Simulation summary

According to r²SCAN, neutral V_Hf in Cr4HfMo (F-43m, no. 216) (24-atom simulation cell) has a mean radial displacement of the defect's first coordination shell (positive outward) of -0.063 Å and a largest displacement of a host atom of 0.089 Å.
According to r²SCAN, neutral V_N in Mo3NNi2 (P4_132, no. 213) (24-atom simulation cell) has a mean radial displacement of the defect's first coordination shell (positive outward) of -0.072 Å and a largest displacement of a host atom of 0.087 Å.
At the r²SCAN level, neutral V_Fe in ClFeO2Sr (C2/m, no. 12) (30-atom simulation cell) (remark: not the ground state) shows a mean radial displacement of the defect's first coordination shell (positive outward) of 0.241 Å and a largest displacement of a host atom of 0.404 Å.
At the r²SCAN level, neutral V_In (site 1 of 4) in In5Te8Zn (C2, no. 5) (28-atom simulation cell) shows a mean radial displacement of the defect's first coordination shell (positive outward) of -0.264 Å and a largest displacement of a host atom of 0.302 Å.
According to PBEsol, neutral V_Pd (4-fold site) in PPd2 (P31m, no. 157) (27-atom simulation cell) has a mean radial displacement of the defect's first coordination shell (positive outward) of -0.082 Å and a largest displacement of a host atom of 0.371 Å.
According to r²SCAN, neutral Ni_Al (14-fold site) in Al2NiRu2 (I4mm, no. 107) (25-atom simulation cell) has a mean radial displacement of the defect's first coordination shell (positive outward) of -0.019 Å and a largest displacement of a host atom of 0.040 Å.
According to r²SCAN, neutral Sr_Ca (next to 4 Ba, 6 Ca and 2 Sr) in Ba3Ca8Sr3 (P-1, no. 2) (28-atom simulation cell) has a mean radial displacement of the defect's first coordination shell (positive outward) of 0.045 Å and a largest displacement of a host atom of 0.066 Å.
At the r²SCAN level, neutral Sc_Zn (site 4 of 4) in Mg3ScZn8 (P3m1, no. 156) (36-atom simulation cell) shows a mean radial displacement of the defect's first coordination shell (positive outward) of 0.075 Å and a largest displacement of a host atom of 0.150 Å.
At the r²SCAN level, neutral V_Au in Au2BaO2 (I4_1/amd, no. 141) (30-atom simulation cell) shows a mean radial displacement of the defect's first coordination shell (positive outward) of 0.274 Å and a largest displacement of a host atom of 0.616 Å.
At the r²SCAN level, neutral V_Mn (11-fold site) in As4CaMn6 (P-6m2, no. 187) (33-atom simulation cell) (remark: not the ground state) shows a mean radial displacement of the defect's first coordination shell (positive outward) of 0.007 Å and a largest displacement of a host atom of 0.080 Å.
At the r2SCAN+rVV10 level, neutral V_Nb in Nb2PdS6 (C2/m, no. 12) (27-atom simulation cell) shows a mean radial displacement of the defect's first coordination shell (positive outward) of -0.119 Å and a largest displacement of a host atom of 1.511 Å.
According to HSE06, neutral Mg_Zn in Cd2MgSe4Zn (P-42m, no. 111) (32-atom simulation cell) has a mean radial displacement of the defect's first coordination shell (positive outward) of 0.082 Å and a largest displacement of a host atom of 0.083 Å.
At the r²SCAN level, neutral V_B in BRu3Ta (Pm-3m, no. 221) (35-atom simulation cell) shows a mean radial displacement of the defect's first coordination shell (positive outward) of -0.089 Å and a largest displacement of a host atom of 0.117 Å.
At the r²SCAN level, a neutral Ti-on-Al antisite in Ti6Al2N (P-3m1) (27-atom cell) shows a mean radial displacement of the defect's first coordination shell (positive outward) of 0.001 Å and a largest displacement of a host atom of 0.032 Å.
At the PBEsol level, neutral V_Gd in Gd2O4Sr (Fd-3m, no. 227) (28-atom simulation cell) shows a mean radial displacement of the defect's first coordination shell (positive outward) of 0.379 Å and a largest displacement of a host atom of 0.525 Å.
According to PBEsol, a neutral Ir-on-Al antisite in Fe2Ir4GaAl (P4/mmm) (32-atom cell) has a mean radial displacement of the defect's first coordination shell (positive outward) of 0.083 Å and a largest displacement of a host atom of 0.096 Å.
According to r²SCAN, neutral In_Sb (next to 1 Al and 3 Ga) in AlGa4In2Sb7 (Imm2, no. 44) (28-atom simulation cell) has a mean radial displacement of the defect's first coordination shell (positive outward) of -0.015 Å and a largest displacement of a host atom of 0.106 Å.
According to r²SCAN, neutral V_Te (next to 2 Mg, 3 Pb and 1 Sn) in MgPb3Sn2Te6 (P-1, no. 2) (36-atom simulation cell) has a mean radial displacement of the defect's first coordination shell (positive outward) of -0.095 Å and a largest displacement of a host atom of 0.596 Å.
At the PBEsol level, neutral V_Eu in EuLiPSe4 (Ama2, no. 40) (28-atom simulation cell) shows a mean radial displacement of the defect's first coordination shell (positive outward) of 0.008 Å and a largest displacement of a host atom of 0.569 Å.
At the r²SCAN level, a neutral C vacancy (site 2 of 2) in Hf8C3N2 (C2/m) (26-atom cell) shows a mean radial displacement of the defect's first coordination shell (positive outward) of 0.032 Å and a largest displacement of a host atom of 0.069 Å.
According to r²SCAN, neutral V_F (site 4 of 4) in CdF7TlZr (Cmcm, no. 63) (40-atom simulation cell) (remark: doubtful: a label or description may not fit the structure that was computed) has a mean radial displacement of the defect's first coordination shell (positive outward) of -0.563 Å and a largest displacement of a host atom of 2.539 Å.
According to r²SCAN, neutral V_Al (site 2 of 2) in AlB2P3 (P3m1, no. 156) (36-atom simulation cell) has a mean radial displacement of the defect's first coordination shell (positive outward) of -0.271 Å and a largest displacement of a host atom of 0.348 Å.
At the r²SCAN level, neutral V_Ge (site 2 of 3) in BaGe6 (P2_1/m, no. 11) (28-atom simulation cell) shows a mean radial displacement of the defect's first coordination shell (positive outward) of -0.219 Å and a largest displacement of a host atom of 0.787 Å.
According to r²SCAN, neutral Ge_Pt in BaGe2PtSn (I4mm, no. 107) (25-atom simulation cell) has a mean radial displacement of the defect's first coordination shell (positive outward) of 0.132 Å and a largest displacement of a host atom of 0.142 Å.